Within DFT-r2SCAN, tetragonal Ca$_3$N$_4$Zn (P4/mmm) is found to have a largest atomic moment of 0.25 μB, a magnetisation of 0.00 T, a size of the spin polarisation at Fermi level of 0.0 % and a lead of parallel spins over the best other order of -44.7 meV per magnetic atom.
Within DFT-r2SCAN, monoclinic AgRhS$_2$ (C2/m) is found to have an electronic permittivity of 14.51, a lowest optical vibration at Γ of 33 cm⁻¹ and a highest vibration at Γ, with the longitudinal shift of 372 cm⁻¹.